Simulation summary

Within TASK, a regular C-C bond with added O near the interface of SiO2 on the polar faces of 4H-SiC (model 4) (1.1 Å into the 4H-SiC from interface 1, the Si face, (0001), of 4H-SiC against SiO2) (remark: one site in one model; a metastable level in HSE06; the passivant doesn't stay bonded at the defect; the defect moves or rebonds away from this site; includes a wider rearrangement of the stack; the same calculation in HSE06 missed its lab check) is found to have a trap energy E_T − E_V for the +2/+1 transition, with E_V of 4H-SiC of 0.75 eV and a trap energy E_T − E_V for the +1/0 transition, with E_V of 4H-SiC of 0.32 eV.